## HoTi6Sn4 (R-3m)
r2SCAN+rVV10 results
formation energy from the elements: -0.53 eV per atom

## TiSn4O10 (P-421m), temperature: 300
r2SCAN results
c-axis κ_lat at 300 K from first-principles Boltzmann transport (r²SCAN): 4.64 W m⁻¹ K⁻¹

## Mg₂Hg(013) (Pnma, #62)
PBEsol results
work function Φ: 3.91 eV

## α-Al₂O₃ (R-3c, #167)
r2SCAN+rVV10 results
mass per unit volume: 4.00 g/cc
formation energy with respect to competing phases: -320 meV per atom
cohesive energy (E_coh): 6.58 eV per atom
experiment: density 3.96 g/cm³ (hexagonal close-packed oxygen (corundum)), cohesive energy 6.38 eV per atom (rhombohedral, atomization enthalpy at 298 K, thermochemical cycle)

## olivine-type Mg₂SiS₄ (Pnma, #62)
r2SCAN+rVV10 results
a-axis lattice thermal conductivity at 300 K (r2SCAN, phonon BTE): 3.70 W m⁻¹ K⁻¹
lattice thermal conductivity along the b axis at 300 K (BTE, r2SCAN): 5.00 W m⁻¹ K⁻¹
c-axis κ_lat at 300 K from first-principles Boltzmann transport (r²SCAN): 7.32 W m⁻¹ K⁻¹
κ-weighted median phonon MFP (r2SCAN, BTE, 300 K): 34.5 nm
directionally averaged lattice thermal conductivity κl at 300 K for a monoisotopic composition (Peierls–Boltzmann equation, r2SCAN): 5.44 W m⁻¹ K⁻¹
four-phonon contribution to the total scattering rate of heat-carrying phonons at 300 K (BTE, r2SCAN): 5.5 %

## ScNiCu (Cmcm)
r2SCAN results
magnetization M: 0.00 Bohr magnetons per atom

## ZrSb (Cmcm, #63)
vdW-DF3-opt2 results
magnetization M: 0.00 Bohr magnetons per atom

## TaI₂Cl₂ (Immm, #71)
derived from AMSET without the carriers' screening of phonons (r2SCAN's bands fitted to HSE06's, with spin-orbit coupling), and from the phonons' Boltzmann equation (r2SCAN+rVV10) results
peak p-type ZT at 900 K with the lattice thermal conductivity scaled from 300 K: 0.115

## Zn₃V₂O₈ (Cmce, #64)
r2SCAN results
clamped-ion dielectric constant ε∞ for polaron modeling: 4.58
static dielectric constant used in the polaron calculation: 13.2

## HgIn₂S₄ thiospinel
HSE06 results
smallest HSE06 direct gap between the first and second conduction bands near the band edge (up to 5 eV): 0.82 eV

## AgZn₂BO₄ (I-42m, #121)
AMSET without the carriers' screening of phonons (r2SCAN's bands fitted to HSE06's, with spin-orbit coupling) results
μn at 600 K from AMSET: 30 cm²/Vs
peak n-type thermoelectric power factor S²σ at 600 K from AMSET: 2.4 μW/(cm K²)
AMSET thermopower at n = 10¹⁹ cm⁻³ and T = 600 K: -224 μV K⁻¹
maximum n-type thermoelectric figure of merit at 600 K for an assumed κL: 0.12
second-best-axis μn at 600 K computed with AMSET: 29 cm²/Vs
inverse electron lifetime due to polar phonons in the impurity-free crystal at 600 K: 164.6 per ps

## Zn₂SnSiN₄ (Pmn2₁, #31)
r2SCAN results
mass per unit volume: 5.90 g/cc
formation energy with respect to competing phases: 21 meV per atom
cohesive energy (E_coh): 4.26 eV per atom